Simulation summary

When Sb at the Sn position (Sb_Sn) (next to 3 S and 3 Se) in Sn3PtS4Se4 (Pm, monoclinic) (1/6 substitution) is calculated with PET-OMat-S+D3(BJ) (machine-learned potential), the substitution energy is 0.9 eV.

When Hf2RuZn (P4/mmm, tetragonal) is calculated with DFT-PBEsol, the energy of formation is -0.5 eV/atom.

We ran DFT-PBEsol on MgNi4As2 (001) (P42/mnm, tetragonal) (film thickness 9.1 Å) and found that its work function is 4.7 eV.

When Al substituting for Ge (site 6 of 8) in Sn5Ge8Si (Imm2) (1 in 16) is calculated with DFT (LDA), the density of states within about 0.4 eV of the Fermi level is 0.130 states/eV per atom.